First-principles data

r2SCAN meta-GGA predicts that the 12 O atoms (those within 4 Å of the defect) at an O vacancy holding one H (charge +1; as H on metal; the missing O was bonded to 4 Zn; nearest metals Zn at 2.0 Å, Zn at 2.1 Å, Zn at 2.2 Å, Zn at 2.6 Å and Zn at 3.6 Å) in amorphous In-Zn-O with In:Zn = 1:5 (remark: not checked against measurements; a learned potential made the glass; includes a lasting rearrangement of the glass; without the cell's charged background, about 0.2 eV higher per unit of positive charge) has a mean O 1s ΔBE (initial state, same atoms, defective minus defect-free) of 0.12 eV.
r2SCAN+rVV10 with spin–orbit coupling gives Se on W's site in free-standing monolayer WSe2 (2H) under 2% biaxial compression (remark: such values missed their lab check) a (1+/0) thermodynamic transition level above the valence band edge of -0.13 eV, a (1+/0) thermodynamic transition level below the conduction band edge of 1.55 eV, a defect level ε(+1/0) with respect to the vacuum level of -5.15 eV, a (0/1-) thermodynamic transition level above the valence band edge of 0.89 eV, a (0/1-) thermodynamic transition level below the conduction band edge of 0.53 eV and a defect level ε(0/-1) with respect to the vacuum level of -4.13 eV.
r2SCAN meta-GGA predicts that P on Si's site next to P on Si's site in β-Si3N4 [P63/m] (charge 0) has a Q_N (Bader, single atom at r = 3.5 Å from the defect centre) of -2.29 e, a mean Bader charge on 2 Si atoms at 3.6 Å from the defect centre of 3.08 e, a mean Bader charge on 2 N atoms at 3.7 Å from the defect centre of -2.24 e and a Q_N (Bader, single atom at r = 4.2 Å from the defect centre) of -2.32 e.
r2SCAN meta-GGA predicts that cleavage fracture on a (10-10) plane decorated with Ga_Al substitutional defects in aluminium nitride [No. 186] (wurtzite, 1.62 Ga atoms/nm² (1 per 4 primitive surface cells), charge-neutral supercell, cleaved across an interlayer spacing of 1.79 Å, both faces terminated by Al and N) (remark: not checked against measurements) has a rigid ΔW_sep per Ga atom (doped minus pure crystal) of -0.45 eV, a theoretical cohesive strength for rigid-block separation of 44.1 GPa and a peak traction change Δσ_max/σ_max,0 relative to the pure crystal of -1.0 %.
HSE06 on r2SCAN+rVV10 geometries predicts that an m-ZrO2 (001) slab in vacuum (P21/c, 6 cation layers) (with 1 adsorbed NH3 per face in a 27 Å² surface unit cell) (remark: not checked against measurements; sensitive to the arrangement of H; the k-mesh can miss a band edge) has a two-surface average ionization energy (IE) of 6.69 eV, a mean electron affinity of the two faces of 1.93 eV and a calculated band-gap energy (counting any surface states) of 4.76 eV.
scalar-relativistic r2SCAN gives a single gas-phase pair of neutral Se and Hg atoms (lowest electronic state found, unrestricted calculation) a net number of unpaired electrons at 1.1 Å of 0.00, a net number of unpaired electrons at 1.2 Å of 0.00, a net number of unpaired electrons at 1.3 Å of 0.00, a net number of unpaired electrons at 1.4 Å of 0.00, a net number of unpaired electrons at 1.5 Å of 0.00 and a net number of unpaired electrons at 1.6 Å of 0.00.
r2SCAN+rVV10 gives a polar tetragonal (P4mm) BaTiO3(001) slab between the (001) faces of two short-circuited platinum electrodes (9 cation planes thick, ending in BaO, fcc Pt strained to fit the film, abrupt single-domain model, planes counted from the interface that the polarization points away from) (remark: not checked against measurements) an average Bader charge of the cations in cation plane 7 of 1.57 e, an average Bader charge of the cations in cation plane 8 of 2.26 e and an average Bader charge of the cations in cation plane 9 of 1.54 e.
r2SCAN+rVV10 predicts that a ferroelectric Pca2_1 Hf0.5Zr0.5O2(111) film sandwiched between Ru(0001) electrodes under short-circuit conditions (6 cation planes thick, ordered alloy, hcp Ru strained to fit the film, abrupt single-domain model, polarization counted from cubic fluorite, with 1/2 O removed and 1/2 F added for each outermost cation at its top interface, polarized toward the top interface) (remark: not checked against measurements) has a change in the top electron barrier on going from the stoichiometric to the off-stoichiometric interface of -0.13 eV.
r2SCAN meta-GGA gives Co substituting for Si at the coincidence interface of B20 CoSi(001) with TiN(001) (one antisite atom per 0.77 nm², matched at 4:9 surface cells, rotated by 0°, TiN strained by -2.4% and -2.4%) (remark: not checked against measurements; an idealized interface, with no sites tried inside the TiN; the host has moments that may be an artifact; the interface was relaxed in a higher electronic state) a ΔE_seg for the lowest-energy segregation site, bulk CoSi substitutional reference (negative = attractive) of -1.03 eV.
ωB97M-V//ωB97X-D3(BJ) gives the gas-phase dissociation SiMe3(OEt) → SiMe3 + OEt (remark: not checked against measurements; a structure keeps a stray imaginary mode) a bond dissociation energy (BDE) at 0 K of 5.06 eV.
LAK on r2SCAN geometries gives a Zn atom (bonded to 4 O; 2.53 Å from the defect) at an O vacancy holding two H (charge +2; as one H on metal and a hydroxyl; the missing O was bonded to 2 In and 1 Ga; nearest metals Ga at 1.8 Å, In at 2.1 Å, In at 3.0 Å, Ga at 3.7 Å and Ga at 3.7 Å) in InGaZnO4 (amorphous) (remark: such values missed their lab check; a learned potential made the glass) a ⁶⁷Zn NQCC (C_Q) of -30.8 MHz.
LAK on r2SCAN geometries predicts that a Ga atom (bonded to 5 O; 3.65 Å from the defect) at an O vacancy holding one H (charge -1; as H on metal; the missing O was bonded to 1 In, 2 Ga and 1 Zn; nearest metals Ga at 1.6 Å, In at 1.8 Å, Ga at 2.1 Å, Zn at 2.6 Å and Zn at 3.6 Å) in amorphous In-Ga-Zn oxide (In:Ga:Zn = 1:2:1) (remark: such values missed their lab check; a learned potential made the glass; metals trap two of the electrons, and in HSE06 such forms are almost never as stable as charge +1) has a ⁷¹Ga quadrupolar coupling constant C_Q of 26.9 MHz.
ωB97X-D3(BJ) predicts that gaseous RhClBr⁻ (triplet, anion of: bromochlororhodium) has a Hirshfeld partial charge on rhodium of -0.02 e, a Hirshfeld partial charge on chlorine of -0.49 e, a Hirshfeld partial charge on bromine of -0.49 e, a Hirshfeld spin population on the Rh atom of 1.81, a Hirshfeld spin population on the Cl atom of 0.09 and a Hirshfeld spin population on the Br atom of 0.09.
scalar-relativistic MP2 predicts that a single gas-phase pair of neutral N and Ba atoms (vs. E_cm, classical scattering on the repulsive part of V(r), lowest state found) (remark: not checked against measurements) has a σ_MT(E = 100 eV) of 3.09 Å², a σ_MT(E = 300 eV) of 1.84 Å² and a σ_MT(E = 1000 eV) of 0.875 Å².
CCSD(T)//ωB97X-D3(BJ) gives the gas-phase dissociation Hacnac → CH3C(O)CHC(CH3)NH + CH3 (parent molecule: 4-methylamino-3-penten-2-one) (remark: not checked against measurements) a bond dissociation energy (BDE) at 0 K of 3.30 eV.
ωB97M-V//ωB97X-D3(BJ) gives dissociative ionization of gaseous SnH2(CF3) into SnH(CF3) + H⁺ + 2 e⁻ by electron impact (remark: not checked against measurements) a 0 K thermochemical limit for the reaction of 15.35 eV.